First-principles data

Compound & Case & Theory & Remark & ΔE$_{elec}$ of reaction [eV] & Gibbs free energy change at 200 °C for gaseous reactants and products each at 1 bar [eV] & Gibbs free energy change at 300 °C for gaseous reactants and products each at 1 bar [eV] & Gibbs free energy change at 400 °C for gaseous reactants and products each at 1 bar [eV] \\
\hline
reaction 2 Ni(tmeda)Cl2(g) + 10 Al(CH3)2Cl(g) → Ni2Al3(s) + 7 Al(CH3)Cl2(g) + 2 tmeda(g) + 13 CH3(g) & tmeda: tetramethylethylenediamine & RPBE//rev-vdW-DF2 & this method missed its lab check, putting depositions too far uphill & 16.03 & 8.22 & 6.88 & 5.53 \\
reaction Rh(C2H4)2(acac)(g) + 9/4 HCHO(g) → Rh(s) + 7/2 C2H4(g) + 17/4 CO(g) + 11/4 H2(g) & acac: acetylacetonate & r2SCAN+rVV10//rev-vdW-DF2 & this method missed its lab check, putting depositions too far uphill & 5.19 & -0.69 & -1.74 & -2.78 \\
reaction MoCp(CO)2(NO)(g) → Mo(s) + 3/2 C2H2(g) + HCN(g) + 3 CO(g) + 1/2 H2(g) & - & rev-vdW-DF2 & this method missed its lab check, putting depositions too far uphill & 6.45 & 2.31 & 1.55 & 0.79 \\
reaction RuCp2(g) + CH3CH2OH(g) → Ru(s) + 2 CpH(g) + CH3CHO(g) & - & r2SCAN+rVV10//rev-vdW-DF2 & this method missed its lab check, putting depositions too far uphill & 1.19 & 0.10 & -0.10 & -0.29 \\
the reaction Co(acac)3(g) + 2/3 Si3H8(g) → CoSi2(s) + 2 CH3CCH(g) + 3 CH2CO(g) + 3 CO(g) + 37/6 H2(g) & acac: acetylacetonate & rev-vdW-DF2 & this method missed its lab check, putting depositions too far uphill & 11.64 & 1.29 & -0.54 & -2.37 \\
the reaction Ti(CH3)Cl3(g) + 6 SiHCl3(g) → TiSi2(s) + SiCl3CH3(g) + 3 SiCl4(g) + 6 HCl(g) & - & optB88-vdW//rev-vdW-DF2 & this method missed its lab check, putting depositions too far uphill & 4.23 & 2.80 & 2.52 & 2.23 \\
reaction Ta((CH3)3CN)(N(CH3)2)3(g) + 6 Al(CH3CH(CH2)CH3)3(g) → Al3Ta(s) + 3 Al(CH3CH(CH2)CH3)2(N(CH3)2)(g) + (CH3)3CNH2(g) + 5 CH3CH(CH3)CH3(g) + 7 CH3C(CH2)CH3(g) & - & rev-vdW-DF2 & this method missed its lab check, putting depositions too far uphill & -0.54 & -7.28 & -8.61 & -9.92 \\
reaction TaCl5(g) + 9/2 SiH3N(CH3)2(g) → TaSi2(s) + 9/2 CH3NCH2(g) + 5/2 SiCl2(g) + 9 H2(g) & - & rev-vdW-DF2 & this method missed its lab check, putting depositions too far uphill & 8.36 & 0.77 & -0.57 & -1.92 \\